First-principles data

[r2SCAN+rVV10] SbAsSe4 in #14: formation energy = -0.17 eV per atom
[r2SCAN meta-GGA] vanadyl arsenate in #1: formation energy = -1.54 eV per atom
[r2SCAN meta-GGA] FeMn in #129, (100) slab: surface energy = 1.90 J/m²
[r2SCAN+rVV10] FeBSe3 in C2/m: density = 5.51 g/cm³, energy above competing phases = 119 meV/atom, cohesive energy = 4.05 eV/atom, states at Fermi level = 0.25 per eV per atom
[r2SCAN meta-GGA] GaTi2B2 in #187: formation energy = -0.86 eV per atom
[r2SCAN+U] MnNi2F6 in #136: largest atomic moment = 4.24 μB, magnetisation = 0.00 T, lead of parallel spins over the best other order = -26 meV per magnetic atom
[r2SCAN meta-GGA] Sn2AlCu in #12: formation energy = -0.04 eV per atom
[r2SCAN+rVV10] BeZnTe2 in #115: formation energy = -0.48 eV per atom
[r2SCAN meta-GGA] germanium in #167: formation energy = 0.44 eV per atom
[r2SCAN+D4] W26S53 in #8: depth of a free layer's highest filled level below the vacuum's = 5.91 eV, step in the vacuum level across a free layer = 0.13 eV, computed excess of a free layer's band gap over the crystal's = 0.46 eV, net moment of a free layer = 0 μB per nm², exfoliation energy = 16.1 meV/Å²
[G0W0 with spin-orbit coupling] Be3Te8SeO16F12 in #6: computed band gap = 6.11 eV
[r2SCAN meta-GGA] Ta4N in #15: formation energy = -0.59 eV per atom